Calculated properties

Pd12Au3Ga (P4/mmm) by r2SCAN -> electrons per atom (filled shells, Ga 4p) 2.0, band centre from the Fermi level (filled shells, Ga 4p) -3.91 eV